Simulation summary

| compound | space group | system | method | volume change [%] |
|---|---|---|---|---|
| trigonal Cl6Mo | #162 | pressurized to 1 GPa | HSE06+D3 | -9.620 |
| CuAu-ordered Ga0.5Al0.5N | - | pressurized to 12 GPa | r2SCAN | -5.144 |
| trigonal Hg2Se3Zn | #156 | pressurized to 4 GPa | PBEsol | -6.176 |
| r-BN | R3m | at 1.5 GPa | r2SCAN+rVV10 | -3.273 |
| trigonal AuCoIn3 | #156 | pressurized to 9 GPa | r2SCAN | -7.017 |
| tetragonal B7N4P3 | #119 | pressurized to 3 GPa | r2SCAN | -1.137 |
| tetragonal CoNbSi2Ti | #119 | pressurized to 2.5 GPa | r2SCAN | -1.605 |
| tetragonal NbO4Sr2 | #139 | pressurized to 10 GPa | r2SCAN | -5.985 |